First-principles data

When MgGa2SnN4 [I-42m] is calculated with DFT-HSE06, the calculated lowest direct bandgap is 2.44 eV. We ran DFT-HSE06 on rhombohedral Al2Zn3Se6 [R3] and found that its calculated lowest direct bandgap is 2.92 eV and its calculated E_g^SOC is 2.83 eV. When BaHCl3 [P21/c] is calculated with DFT-HSE06, the calculated lowest direct bandgap is 6.84 eV. In the lab, ZnSiO3 (ilmenite, R-3) shows a density of 5.253 g/cm³ (X-ray density, powder X-ray diffraction). We ran DFT-HSE06 on orthorhombic zinc metasilicate [Ibam] and found that its calculated lowest direct bandgap is 5.56 eV, its ρ_calc is 3.35 g/cm3 and its formation energy with respect to competing phases is 33 meV atom⁻¹. We ran DFT-HSE06 on CuBSeS [I212121] and found that its calculated lowest direct bandgap is 2.56 eV and its ρ_calc is 4.96 g/cm3. We ran DFT-HSE06 on tetragonal In4SiSb2Te [I-42m] and found that its calculated lowest direct bandgap is 0.69 eV and its calculated E_g^SOC is 0.47 eV. When delafossite copper indium oxide [R-3m] is calculated with DFT-HSE06, the calculated lowest direct bandgap is 2.65 eV, the calculated E_g^SOC is 1.70 eV, the ρ_calc is 6.37 g/cm3 and the formation energy with respect to competing phases is -9 meV atom⁻¹. When orthorhombic Y5Si3N9 [Cmce] is calculated with DFT-HSE06, the calculated lowest direct bandgap is 3.04 eV. We ran DFT-HSE06 on hexagonal Te2Se [P6_3mc] and found that its calculated lowest direct bandgap is 0.70 eV and its calculated E_g^SOC is 0.13 eV. When orthorhombic ZrScTlSe5 [Cmcm] is calculated with r²SCAN+rVV10, the calculated lowest direct bandgap is 0.86 eV. When orthorhombic Zn2SrAs2 [Pnma] is calculated with DFT-HSE06, the calculated lowest direct bandgap is 1.11 eV. When Cd2GeO4 (amorphous) is measured, the optical gap is 3.4 eV. When Cd2GeO4 [R-3] is calculated with DFT-HSE06, the calculated lowest direct bandgap is 2.90 eV and the calculated E_g^SOC is 2.83 eV.